Computed values

AlN (#136) by HSE06+BSE -> refractive index at 589 nm with excitons 2.164 [measured: AlN (wurtzite, P63mc): refractive index = 2.1 (at 555 nm, 300 K)]
TaPtS$_{3}$Se (#156) by r²SCAN+rVV10 -> density of states within about 0.2 eV of the Fermi level 0.339 states/eV per atom
LuCu4Au (F-43m) by hybrid DFT (HSE06) (remark: without LO-TO splitting) -> highest zone-center phonon frequency 278 cm⁻¹
TiMo (#74) by MACE-MPA-0 (machine-learned potential) (remark: without LO-TO splitting) -> highest zone-center phonon frequency 237 cm⁻¹
PtAlO$_{2}$ (#166) by BEEF-vdW (remark: without LO-TO splitting) -> highest zone-center phonon frequency 748 cm⁻¹
CsNa$_{2}$BiBr$_{6}$ (#146), +1.2% biaxial strain parallel to (0001) by DFT (r2SCAN) -> lattice constant a 7.758 Å, lattice constant c 20.69 Å, density 4.007 g/cm³, mean distance to the nearest neighbour 2.969 Å, shortest distance from Na to its first shell of neighbours 2.952 Å, longest distance from Na to its first shell of neighbours 3.083 Å
Hf$_{2}$TiSe$_{4}$Te$_{2}$ (#156), shear strain of +4.5% between the [11-20] and [0001] directions by DFT (LDA) -> density of states within about 0.2 eV of the Fermi level 0.270 states/eV per atom
Rh4Zn3Al (I4/mmm) by hybrid DFT (HSE06) -> elastic constant C33 291.0 GPa, elastic constant C44 109.2 GPa, Poisson's ratio (Hill average) 0.291, longitudinal speed of sound in a polycrystal 5.684 km/s, transverse speed of sound in a polycrystal 3.084 km/s, elastic Debye temperature 432.5 K
LaBiO$_{2}$Se (#11) by DFT (r2SCAN) (remark: without LO-TO splitting) -> highest zone-center phonon frequency 431 cm⁻¹
ordered Hf$_{0.5}$Zr$_{0.5}$B$_{2}$ (#47) by AM05 -> density of states within about 0.2 eV of the Fermi level 0.093 states/eV per atom
BiPTe$_{2}$I$_{2}$ (#6) by HSE06+D3(BJ) -> calculated band gap 1.1 eV
FrYSe$_{2}$ (#166), under uniaxial strain of -1.6% in the [11-20] direction by r²SCAN+SOC -> volume 33 Å³ per atom
La$_{2}$InFeO$_{6}$ (#148) by DFT-PBEsol (remark: not the ground state; doubtful) -> hole mass (harmonic mean over directions) 1.049 m_e
Bi2Te3-type In$_{2}$Te$_{3}$, under uniaxial strain of +1.2% in the [0001] direction by r²SCAN+D3(BJ) -> density of states within about 0.2 eV of the Fermi level 0.246 states/eV per atom, energy relative to the unstrained cell 0.355 meV/atom, uniaxial stress, positive in tension 0.295 GPa
W2TaAl (P42/mmc) by PET-OMAD-S (machine-learned potential) -> formation energy -0.1 eV per atom
Zr3MoPt2 (P4/mmm) by DFT-PBEsol (remark: without LO-TO splitting) -> highest zone-center phonon frequency 222 cm⁻¹